Simulation summary

Calculations on a C atom (bonded to 3 H and O) of intact adsorbed MeOH on chlorinated monoclinic HfO2(-111), with 2.3 terminal Cl and 6.9 bridging Cl per nm² (coverage 0.76 per nm²) with PBEsol ΔSCF on r2SCAN+rVV10 geometries (remark: not checked against measurements) yield a BE(C 1s) − BE(1s of C bonded to 3 H and O in gaseous MeOH) of -0.28 eV.

With r2SCAN ΔSCF on r2SCAN+rVV10 geometries, we obtain for a C atom (bonded to H, O and 2 C) of intact adsorbed AlMe2(OiPr) on F-covered α-cristobalite SiO2(101) (F coverage = 4.9 nm⁻²) (adsorbed at a surface density of 0.61 × 10¹⁴ per cm²) (remark: not checked against measurements) a shift in carbon 1s binding energy from that of carbon bonded to H, O and 2 C in an isolated AlMe2(OiPr) molecule of 1.37 eV, an initial-state part of the C 1s shift (relative to C bonded to H, O and 2 C in gaseous AlMe2(OiPr)) of 1.94 eV and a screening (final-state) part of the C 1s binding-energy shift vs. C bonded to H, O and 2 C in gas-phase dimethylaluminum isopropoxide of -0.57 eV.

With PBEsol ΔSCF on r2SCAN+rVV10 geometries, we obtain for a C atom (bonded to 3 H and N; C-N 1.50 Å) of intact adsorbed Ta(NMe2)5 on bare β-Si3N4 (0001) surface (adsorbed at a surface density of 0.67 × 10¹⁴ per cm²) (remark: not checked against measurements; the surface is metastable, as it has a lower form; at best metastable, as a reacted form is lower) a ΔE_b C 1s relative to C bonded to 3 H and N in PDMAT vapor of -0.26 eV.

Calculations on a C atom (in C6H18N3Ti; bonded to 3 H and N; C-N 1.46 Å; one of 5 alike) of the adsorbed product of the step Ti(NMe2)4 → Ti(NMe2)3* + NMe2* on bare Mo(110) slab (adsorbed at a surface density of 0.89 × 10¹⁴ per cm²) with RPBE ΔSCF on r2SCAN+rVV10 geometries (remark: not checked against measurements; the product may have lower forms) yield a core-level C 1s binding-energy shift (relative to C bonded to 3 H and N in gaseous Ti(NMe2)4, a mean over 8 such atoms, after adding the adsorbate-free surface's work function) of -0.70 eV.